Computed values

At the HISS level, oxygen-vacancy–sulfur complex near the interface of an amorphous Al$_{2}$O$_{3}$ film on amorphous InGaZnO$_{4}$ (5.1 Å into the amorphous Al2O3 from interface 1) (remark: one site in one model; not checked against measurements) shows an energy required to remove the S atom to a free neutral atom at fixed defect charge +1 of 2.98 eV and an energy required to remove the S atom to a free neutral atom at fixed defect charge 0 of 5.28 eV.